Simulation summary

bare Mo(110) surface relative to amorphous SiO₂ with 4.1 OH nm⁻², initial uptake of MoCl5 after the inhibitor 2,2,6,6-tetramethyl-3,5-heptanedione (enol) (100 Pa; a layer with a one-molecule gap in each cell wherever it stays), precursor at 10 Pa by transition-state theory on optB88-vdW//r²SCAN+rVV10 (no better than guessing on published processes) (remark: r2SCAN+rVV10 missed its lab check on sticking probabilities; first steps on ideal surfaces, not a film's selectivity; one patch of a glass that a learned potential made; the slab has a lower form; this approach missed its lab check on selectivity; uptake on Mo(110) may be too high; uptake on SiO2 is rough) -> log10 uptake rate on Mo(110) minus log10 uptake rate on SiO₂ at 250 °C 0.0, log10 uptake rate on Mo(110) minus log10 uptake rate on SiO₂ at 400 °C 0.0, log10 uptake rate on Mo(110) minus log10 uptake rate on SiO₂ at 550 °C 0.1